First-principles data

compound  space group  system  functional  result
TeO3  R-3c  -2% biaxial strain in the (0001) plane  DFT-LDA  energy relative to the unstrained cell 4.356 meV/atom; mean in-plane stress, positive in tension -3.199 GPa
Li2LaAlO4  I-42m, #121  +0.8% isotropic strain within the (110) plane  MACE-MPA-0 (machine-learned potential)  energy relative to the unstrained cell 0.673 meV/atom; mean in-plane stress, positive in tension 1.154 GPa
ZrSn2S3Se3  P3m1  +1% biaxial strain in the (0001) plane  r2SCAN+D3(BJ)-ATM  energy relative to the unstrained cell 2.250 meV/atom; mean in-plane stress, positive in tension 1.429 GPa
Ge  P43212, #96  biaxially strained by +3% in the (001) plane, cell otherwise fixed  r²SCAN  energy relative to the unstrained cell 20.32 meV/atom; mean in-plane stress, positive in tension 4.817 GPa
wurtzite BAs  -  ε_[0001] = -1.5%, uniaxial  WC  energy relative to the unstrained cell 3.727 meV/atom; uniaxial stress, positive in tension -5.822 GPa
ZnSe  -  [110]–[001] shear strain: +3.38%  r²SCAN  energy relative to the unstrained cell 3.368 meV/atom; shear stress 1.417 GPa
Al3PAs2  I-4m2, #119  -2% isotropic strain within the (001) plane  GFN1-xTB (tight binding)  energy relative to the unstrained cell 5.031 meV/atom; mean in-plane stress, positive in tension -1.932 GPa
BaMgIn3  I-4m2, #119  -0.5% isotropic strain within the (001) plane  SevenNet-0 (machine-learned potential)  energy relative to the unstrained cell 0.165 meV/atom; mean in-plane stress, positive in tension -0.176 GPa
wurtzite CdSe  P63mc, #186  [1-100]–[0001] shear strain: +2.25%  bond-order (force field)  energy relative to the unstrained cell 0.718 meV/atom; shear stress 0.404 GPa
InGaBP3  P3m1  -3% uniaxial strain along [0001]  GGA-PBEsol  energy relative to the unstrained cell 10.50 meV/atom; uniaxial stress, positive in tension -5.881 GPa
Ag8CuNi  Cmmm, #65  biaxially strained by +3% in the (001) plane, cell otherwise fixed  PET-OMAD-S (machine-learned potential)  energy relative to the unstrained cell 20.56 meV/atom; mean in-plane stress, positive in tension 6.551 GPa
rutile GeO2  P42/mnm  +2% uniaxial strain along [001]  GGA-PBEsol  energy relative to the unstrained cell 4.576 meV/atom; uniaxial stress, positive in tension 7.673 GPa
In4As3Sb  R3m  -1.5% biaxial strain in the (0001) plane, other dimensions held  PET-OMAD-S (machine-learned potential)  energy relative to the unstrained cell 5.153 meV/atom; mean in-plane stress, positive in tension -1.910 GPa
SrCaSb4  P-1  +1% biaxial strain in the (001) plane  HSE  energy relative to the unstrained cell 1.449 meV/atom; mean in-plane stress, positive in tension 0.746 GPa
SnGeO4  Cmmm, #65  +3% isotropic strain within the (001) plane  AM05  energy relative to the unstrained cell 16.27 meV/atom; mean in-plane stress, positive in tension 7.300 GPa
Cu10InSn  C2/m, #12  -2.4% isotropic strain within the (010) plane  r²SCAN  energy relative to the unstrained cell 8.594 meV/atom; mean in-plane stress, positive in tension -4.403 GPa
rhombohedral LaAlO3  -  [1-100]–[11-20] shear strain: +1.5%  r2SCAN+SOC  energy relative to the unstrained cell 0.742 meV/atom; shear stress 1.655 GPa
Ba2HfS4  I4/mmm  -2.25% biaxial strain in the (001) plane  DFT-LDA  energy relative to the unstrained cell 14.27 meV/atom; mean in-plane stress, positive in tension -4.077 GPa
2H β-GaSe  -  -1% isotropic strain within the (10-10) plane  r2SCAN+D3(BJ)  energy relative to the unstrained cell 1.143 meV/atom; mean in-plane stress, positive in tension -0.758 GPa
Rb2TeO3  P321, #150  biaxially strained by +1.5% in the (0001) plane, cell otherwise fixed  r²SCAN  energy relative to the unstrained cell 2.004 meV/atom; mean in-plane stress, positive in tension 0.907 GPa
anti-CdI2-type Ta2C  -  [11-20]–[1-100] shear strain: +1.2%  MACE-MPA-0 (machine-learned potential)  energy relative to the unstrained cell 0.992 meV/atom; shear stress 1.913 GPa
AlAs  -  +0.75% isotropic strain within the (110) plane  GGA-PBEsol  energy relative to the unstrained cell 1.141 meV/atom; mean in-plane stress, positive in tension 1.095 GPa
MgAgAl4  C2/m, #12  biaxially strained by +2.4% in the (001) plane, cell otherwise fixed  EAM (force field)  energy relative to the unstrained cell 8.235 meV/atom; mean in-plane stress, positive in tension 2.797 GPa
AlInSi2S6  Cm, #8  ε_[100] = -1.2%, uniaxial  rVV10  energy relative to the unstrained cell 0.474 meV/atom; uniaxial stress, positive in tension -0.599 GPa